{"formula": "trigonal HgPbMg₂Se₄", "sg": "P3m1", "case": "superlattice, 3/3 stacking", "xc": "HSE06@PBE", "remark": "doubtful: the k-mesh, or the interpolation on it, may be too coarse", "theoretical E_gap [eV]": 0.98}
{"formula": "orthorhombic Ga₃PAsSb", "sg": "Imm2", "xc": "HSE06", "theoretical E_gap [eV]": 1.15}
{"formula": "tetragonal MnNi₃Al₄", "sg": "P4/mmm", "xc": "PBEsol", "theoretical E_gap [eV]": 0.00}
{"formula": "WSTe", "case": "sheet, two layers, turned 180°, S over W", "xc": "HSE06@PBE", "remark": "doubtful: the smearing may have much effect on the result", "theoretical E_gap [eV]": 0.61}
{"formula": "trigonal NaBiTeSe", "sg": "P3m1", "case": "superlattice, 3/3 stacking", "xc": "HSE06", "theoretical E_gap [eV]": 1.02}
{"formula": "tetragonal ordered Mo₀.₅W₀.₅GeSi", "sg": "P4mm", "case": "superlattice, 1/1 stacking", "xc": "LDA", "theoretical E_gap [eV]": 0.00}
{"formula": "VTeSe", "case": "2D slab, 180°-twisted bilayer with Se in the hollow position", "xc": "vdW-DF", "theoretical E_gap [eV]": 0.00}
{"formula": "YNiO3", "sg": "P63/mmc", "xc": "r2SCAN", "theoretical E_gap [eV]": 0.00}
{"formula": "tetragonal PbGeZn₂O₄", "sg": "P4mm", "case": "superlattice, 1/1 stacking", "xc": "HSE06@PBE", "theoretical E_gap [eV]": 2.68}
{"formula": "cubic CsSnBr₃", "sg": "Pm-3m", "xc": "HSE06", "theoretical E_gap [eV]": 0.82}
{"formula": "trigonal ordered Sn₀.₅Si₀.₂₅Ge₀.₂₅C", "sg": "P3m1", "case": "superlattice, 1/1 stacking", "xc": "HSE06@PBE", "theoretical E_gap [eV]": 2.04}
{"formula": "InS", "case": "sheet, two layers, turned 180°, S over S", "xc": "HSE06", "theoretical E_gap [eV]": 2.42}